Task: estimate the r2SCAN+rVV10 result for tetragonal BiPtZr (space group I4/mmm).
Answer: volume 23.9 A^3/atom